Calculated properties

## La2Ni5B4 (space group C2/m)
r²SCAN+rVV10 results
mass density: 7.42 g/cc
formation energy with respect to competing phases: -1 meV atom⁻¹
cohesive energy: 5.78 eV/atom
total DOS at the Fermi energy: 0.41 per eV per atom